Calculated properties

Formula, Space group, System, Theory, Remark, Result
CoNbGe2, "P4/nmm, tetragonal", "(101) face, film 13.5 angstroms in thickness", GGA-PBEsol, -, DOS near EF (about ±0.2 eV) 0.581 states/eV per atom
MgIn2, "C2/c, monoclinic", -, HSE06, -, DOS near EF (about ±0.4 eV) 0.359 states/eV per atom
CaAg2Ga, R-3m, "(11-20) surface, 11.3 Å film", HSE06, -, calculated Eg 0.0 eV
CsIn3, F222, "neutral Cs vacancy (16-fold site), 24-atom cell, In-rich", LDA, doubtful: it includes the strain energy of another functional's geometry, formation energy E_f 0.8 eV
Sc2Zr3N4, "P-3m1, trigonal", "(10-10) face, film 5.6 angstroms in thickness", HISS, -, vacuum work function 3.6 eV
Ag2FeCuAs2O8, P-4, -, r²SCAN, -, E_f -1.0 eV per atom
NbVO5, P21/m, "(010) surface, 9.2 Å film", GGA-PBEsol, -, ionization energy 6.5 eV
Sr4O3F2, "C2/m, monoclinic", "(110) face, film 10.2 angstroms in thickness", HSE06, -, calculated lowest direct bandgap 3.002 eV